Simulation summary

[LC-ωPBE-D3(BJ)/SMD//B3LYP-D4] the aqueous cleavage of the Si-O bond of Si(OH)3-OCH3 (a cluster model of deposited SiO2) by HF, 3 further explicit waters, etchant at 1 mol/L, associative path (remark: this method missed its lab check): ΔG(separated reactants → product complex) at 25 °C = -0.2 kJ/mol
[ωB97M-V/SMD//B3LYP-D4] Si-N bond scission by aqueous HF in Si(NH2)(OH)2-N(SiH3)2 (a model cluster for Si3N4), 3 further explicit waters, etchant at 1 mol/L, associative path (remark: this method missed its lab check): ΔG(separated reactants → product complex) at 25 °C = -70.2 kJ/mol